{"compound": "Ir7Rh3", "space_group": "C2/m", "system": "(010) surface, 7.6 Å film", "method": "HSE06", "remark": "doubtful: it includes the strain energy of another functional's geometry", "γ_surf [J/m²]": 3.30}
{"compound": "SrAg3Ga2", "space_group": "No. 12", "system": "(110) face, 12.4 Å thick film", "method": "HSE12s", "remark": "doubtful: it includes the strain energy of another functional's geometry", "γ_surf [J/m²]": 0.82}
{"compound": "Ti5Ru4Zn", "space_group": "P4/mmm", "system": "(101) surface, 9.0 Å film", "method": "LDA", "remark": "doubtful: it includes the strain energy of another functional's geometry", "γ_surf [J/m²]": 3.27}
{"compound": "Y2RhAl4Ge2", "space_group": "No. 139", "system": "(100) face, 4.2 Å thick film", "method": "WC", "remark": "doubtful: it includes the strain energy of another functional's geometry", "γ_surf [J/m²]": 1.52}
{"compound": "VRh", "space_group": "Cmmm", "system": "(100) surface, 14.4 Å film", "method": "HISS", "remark": "doubtful: it includes the strain energy of another functional's geometry", "γ_surf [J/m²]": 3.34}
{"compound": "Fe3B2", "space_group": "No. 127", "system": "(101) face, 5.0 Å thick film", "method": "r²SCAN", "remark": "doubtful", "γ_surf [J/m²]": 2.99}
{"compound": "Rh2NiAl4", "space_group": "No. 166", "system": "(0001) face, 6.7 Å thick film", "method": "r²SCAN", "γ_surf [J/m²]": 1.67}
{"compound": "Sc2SbS", "space_group": "No. 160", "system": "(11-20) face, 5.6 Å thick film", "method": "r²SCAN", "γ_surf [J/m²]": 1.01}
{"compound": "YScAg4", "space_group": "No. 123", "system": "(101) face, 10.0 Å thick film", "method": "vdW-DF3-opt2", "remark": "doubtful: it includes the strain energy of another functional's geometry", "γ_surf [J/m²]": 1.53}
{"compound": "CaLaPd2As2", "space_group": "No. 164", "system": "(11-20) face, 6.4 Å thick film", "method": "r²SCAN", "γ_surf [J/m²]": 1.25}
{"compound": "RaSb2O6", "space_group": "No. 162", "system": "(10-11) face, 11.0 Å thick film", "method": "PET-MAD-S 1.6+D3(BJ) (machine-learned potential)", "γ_surf [J/m²]": 1.00}
{"compound": "hexagonal delafossite YCuO2", "system": "(11-20) face, 5.3 Å thick film", "method": "HSE06", "γ_surf [J/m²]": 1.12}
{"compound": "Ca5MgS6", "space_group": "No. 12", "system": "(010) face, 17.7 Å thick film", "method": "r2SCAN+D4", "γ_surf [J/m²]": 1.07}
{"compound": "LaCrSe3", "space_group": "No. 62", "system": "(010) face, 5.9 Å thick film", "method": "r²SCAN", "remark": "doubtful: it includes the strain energy of another functional's geometry", "γ_surf [J/m²]": 0.86}
{"compound": "MgCu5", "space_group": "No. 12", "system": "(100) face, 7.8 Å thick film", "method": "r2SCAN+D3(BJ)-ATM", "remark": "doubtful: it includes the strain energy of another functional's geometry", "γ_surf [J/m²]": 2.01}
{"compound": "Sc2Se3", "space_group": "P21/m", "system": "(010) surface, 3.8 Å film", "method": "HSE06", "γ_surf [J/m²]": 0.43}
{"compound": "Pt5NiCu4", "space_group": "No. 123", "system": "(110) face, 5.8 Å thick film", "method": "PBEsol", "γ_surf [J/m²]": 2.24}
{"compound": "YNi4GaAl2", "space_group": "No. 166", "system": "(10-10) face, 4.6 Å thick film", "method": "r²SCAN", "γ_surf [J/m²]": 1.66}
{"compound": "TaMoNiAl", "space_group": "F-43m", "system": "(110) surface, 8.7 Å film", "method": "HSE06", "remark": "doubtful: it includes the strain energy of another functional's geometry", "γ_surf [J/m²]": 2.42}
{"compound": "BaAu2SiSe4", "space_group": "No. 23", "system": "(001) face, 12.4 Å thick film", "method": "r²SCAN", "γ_surf [J/m²]": 0.29}
{"compound": "Ag5F4Br", "space_group": "No. 87", "system": "(100) face, 11.7 Å thick film", "method": "HSEsol", "remark": "doubtful: it includes the strain energy of another functional's geometry", "γ_surf [J/m²]": 0.31}
{"compound": "CoGeO3", "space_group": "No. 15", "system": "(001) face, 4.9 Å thick film", "method": "PET-OMat-S (machine-learned potential)", "γ_surf [J/m²]": 0.84}
{"compound": "FeB4", "space_group": "No. 194", "system": "(10-10) face, 9.9 Å thick film", "method": "PBEsol", "γ_surf [J/m²]": 2.55}
{"compound": "BaSiTe3", "space_group": "P-1", "system": "(010) surface, 7.7 Å film", "method": "HSE06", "γ_surf [J/m²]": 0.19}